Simulation summary

compound  space group  system  theory  remark  result
HfN (hafnium mononitride)  Fm3̄m  suspended (111)-oriented film, 0.39 nm in thickness,, 3 atomic layers, Hf-terminated on both sides, T = 300 K, transport along [12̄1]  PBEsol on rescaled r2SCAN geometries  not checked against measurements  G_ball/W (ΔE_F = -0.2 eV) 8.51 G₀/nm; G_ball/W (ΔE_F = -0.1 eV) 7.67 G₀/nm; G_ball/W (ΔE_F = +0.1 eV) 6.58 G₀/nm; G_ball/W (ΔE_F = +0.2 eV) 5.41 G₀/nm
cubic indium(III) oxide  -  nitrogen replacing oxygen, spin state with total moment 0 μB for defect charge +1 and 1 μB for defect charge 0  DD-r2SCAN  one charge is never the lowest (negative U); a lower electronic state was found; one vibration describes it poorly; the host also self-traps holes; such barriers missed their lab check, and real ones can be far lower  classical thermal barrier for hole capture from the 1D configuration-coordinate model, starting charge state 0 0.09 eV
gas-phase dissociative ionization e⁻ + NbF5(SMe2) → NbF4(SMe2)⁺ + F + 2 e⁻  -  -  r2SCAN-D4//ωB97X-D3(BJ)  not checked against measurements  thermochemical threshold at 0 K 12.37 eV
wurtzite gallium(III) nitride  -  indium replacing gallium paired with calcium replacing gallium, charge 0, spin 1/2, about C1 symmetry, nucleus: Ga with 4 N at 1.92 to 1.95 Å, 1.95 Å from the atom with the most spin  PBEsol on HSE06 geometries  the isotropic part lacks core polarization  Fermi contact term for ⁶⁹Ga -55.6 MHz; ⁶⁹Ga anisotropic hyperfine parameter b (A∥ = a + 2b) 2.24 MHz
HfZrO₄ (HZO)  Pc  tungsten replacing hafnium paired with silicon replacing hafnium, polar orthorhombic phase, Hf and Zr in alternate (001) planes, charge -1, spin 3/2, about C1 symmetry, nucleus: O with 1 Si at 1.67 Å and 2 Zr at 2.16 to 2.32 Å, 3.15 Å from the atom with the most spin  HSE06  -  p contribution to the site's PAW-sphere spin magnetisation 0.010 electrons
non-crystalline HfSiO₄  -  reaction Si-O + HBr → Si-Br + H-O of one molecule with one Si-O bond, at the TS for cleavage of one typical Si–O bond (length 1.62 Å, Si–O–Si angle 138°, Si center bound to 4 O, departing O to 2 Si)  r2SCAN+rVV10  a learned potential made the glass  net Bader charge of the silicon atom under attack 3.16 e; Bader charge on the leaving O atom -1.55 e; atoms-in-molecules (AIM) net charge of the molecule's bromine -0.60 e; transferred-H Bader charge 0.62 e
Al₃Pd₂  P3̄m1  suspended (101̄0)-oriented film, 3 nm in thickness,, 25 atomic layers, Al-terminated on both sides, T = 300 K, transport along [0001]  RPBE on rescaled r2SCAN geometries  not checked against measurements  G_ball/W (ΔE_F = -0.2 eV) 14.7 G₀/nm; G_ball/W (ΔE_F = -0.1 eV) 13.6 G₀/nm; G_ball/W (ΔE_F = +0.1 eV) 13.5 G₀/nm; G_ball/W (ΔE_F = +0.2 eV) 13.6 G₀/nm
sulfur interstitial in the subsurface region of Nb(110)  -  1.6 S/nm², most stable site at depth ≤ 2.15 Å  RPBE on rescaled rev-vdW-DF2 geometries  the same calculation in rev-vdW-DF2 missed its lab check on pure metals; a host atom moved far off its site  ΔE_abs of S vs. gas-phase H₂S − H₂ (negative = exothermic) -0.34 eV; energy relative to adsorbed S 2.56 eV